Task: estimate the DFT (PBEsol) result for a (1 1 0)-oriented surface of monoclinic Pt₂Pd₄In (space group #12) (10.7 Å thick layer).
Answer: D(E) averaged from about 0.2 eV below to about 0.2 eV above E_F 1.225 states/eV per atom